Calculated properties

Compound  Symmetry  System  Theory  Remark  Result
orthorhombic C<sub>2</sub>NbW  Pmm2  uniaxially strained by +3% along [100]  DFT-PBEsol  -  density of states within about 0.4 eV of the Fermi energy 0.535 states/eV per atom; E(ε) − E(0) 21.55 meV/atom; stress along the uniaxial loading direction (positive for tension) 21.72 GPa
orthorhombic AuBa<sub>4</sub>CuSi<sub>6</sub>  Fmm2  -  DFT-HSE06  -  density of states within about 0.4 eV of the Fermi energy 0.208 states/eV per atom
trigonal Al<sub>9</sub>N<sub>2</sub>Y<sub>3</sub>  P-3m1  in the unit cell of Al<sub>9</sub>In<sub>3</sub>N<sub>2</sub>  DFT-PBEsol  -  density of states within about 0.4 eV of the Fermi energy 0.447 states/eV per atom
Mo6Pt7  R-3m  on the lattice of Ta6Pt7  OFR2  -  density of states within about 0.4 eV of the Fermi energy 0.932 states/eV per atom
cubic GaHf<sub>4</sub>O<sub>8</sub>  F-43m  -  DFT (LDA)  -  density of states within about 0.4 eV of the Fermi energy 0.228 states/eV per atom
orthorhombic Mo<sub>3</sub>S<sub>8</sub>Zr  Imm2  -1% isotropic strain within the (010) plane  DFT (LDA)  doubtful: the average over energy may be far from the value at the Fermi level itself, and can even change the other way  density of states within about 0.4 eV of the Fermi energy 0.305 states/eV per atom
trigonal C<sub>2</sub>CrMo<sub>2</sub>N<sub>2</sub>W  P-3m1  -  optPBE-vdW  -  density of states within about 0.4 eV of the Fermi energy 0.388 states/eV per atom
orthorhombic Co<sub>4</sub>Ir<sub>2</sub>TaV<sub>3</sub>  Cmmm  -  DFT-PBEsol  -  density of states within about 0.4 eV of the Fermi energy 0.967 states/eV per atom
Co6SnTeSe  I4mm  spins ferromagnetic  HSEsol  -  density of states within about 0.4 eV of the Fermi energy 0.197 states/eV per atom; spin polarization near the Fermi level -1.14 %; maximum spin magnetic moment on a single atom 1.915 Bohr magnetons
Zr2CrWTa4C8  P-1  -1.5% biaxial strain in the (001) plane  DFT-r2SCAN  -  density of states within about 0.4 eV of the Fermi energy 0.285 states/eV per atom; spin polarization near the Fermi level -3.22 %; maximum spin magnetic moment on a single atom 2.309 Bohr magnetons; E(ε) − E(0) 10.38 meV/atom; direction-averaged in-plane stress σ<sub>ip</sub> (positive for tension) -10.06 GPa
TaW3S7Te  P3m1  +3% uniaxial strain along [11-20]  r2SCAN+D3(BJ)  -  density of states within about 0.4 eV of the Fermi energy 0.196 states/eV per atom; E(ε) − E(0) 10.41 meV/atom; stress along the uniaxial loading direction (positive for tension) 5.672 GPa
trigonal AlAsBaO<sub>8</sub>P  P3m1  [1-100]–[0001] shear strain: +3.6%  r2SCAN+D4  -  density of states within about 0.4 eV of the Fermi energy 0.521 states/eV per atom
Ni2Ag4Cu3Sn3  P3m1  -  LAK  -  density of states within about 0.4 eV of the Fermi energy 0.354 states/eV per atom
cubic Fe<sub>13</sub>Ge<sub>3</sub>  Pm-3m  -  DFT-HSE06  -  density of states within about 0.4 eV of the Fermi energy 0.329 states/eV per atom; spin polarization near the Fermi level -29.15 %; maximum spin magnetic moment on a single atom 3.103 Bohr magnetons
orthorhombic Nb<sub>11</sub>W  Immm  uniaxially strained by +0.75% along [010]  DFT-PBEsol  -  density of states within about 0.4 eV of the Fermi energy 1.302 states/eV per atom; E(ε) − E(0) 0.246 meV/atom; stress along the uniaxial loading direction (positive for tension) 0.572 GPa
orthorhombic Bi<sub>2</sub>SbZr<sub>3</sub>  Cmcm  ε = -4.5% along [010], all other strain components zero  SOGGA  -  density of states within about 0.4 eV of the Fermi energy 0.659 states/eV per atom
trigonal Ba<sub>3</sub>Nb<sub>2</sub>O<sub>9</sub>Ti  P-3m1  -  DFT-HSE06  -  density of states within about 0.4 eV of the Fermi energy 0.199 states/eV per atom
SrRh6Sn3As  P-6m2  +4.5% shear strain between [11-20] and [1-100]  DFT-PBEsol  -  density of states within about 0.4 eV of the Fermi energy 0.446 states/eV per atom; E(ε) − E(0) 6.851 meV/atom; shear stress component 2.796 GPa
TaTiSn2Se8  C2/m  -  DFT-r2SCAN  -  density of states within about 0.4 eV of the Fermi energy 0.342 states/eV per atom
monoclinic MoPdSe<sub>4</sub>  P2<sub>1</sub>/c  -  LAK  -  density of states within about 0.4 eV of the Fermi energy 0.561 states/eV per atom
tetragonal CoLiPbZr  P4<sub>2</sub>/mmc  -  DFT-r2SCAN  -  density of states within about 0.4 eV of the Fermi energy 0.329 states/eV per atom; spin polarization near the Fermi level -23.35 %; maximum spin magnetic moment on a single atom 1.196 Bohr magnetons; relative energy vs. F-43m ordering 152.4 meV/atom
orthorhombic Co<sub>4</sub>Cu<sub>3</sub>Ni<sub>5</sub>  Pmm2  -  LAK  -  density of states within about 0.4 eV of the Fermi energy 0.796 states/eV per atom; spin polarization near the Fermi level -67.70 %; maximum spin magnetic moment on a single atom 2.075 Bohr magnetons
monoclinic ordered NbSe<sub>0.5</sub>S<sub>0.5</sub>  Cm  +2% isotropic strain within the (001) plane  DFT-r2SCAN  -  density of states within about 0.4 eV of the Fermi energy 0.642 states/eV per atom; E(ε) − E(0) 12.77 meV/atom; direction-averaged in-plane stress σ<sub>ip</sub> (positive for tension) 6.165 GPa
monoclinic BiPd<sub>8</sub>Sn<sub>2</sub>  C2/m  -  DFT-PBEsol  -  density of states within about 0.4 eV of the Fermi energy 0.475 states/eV per atom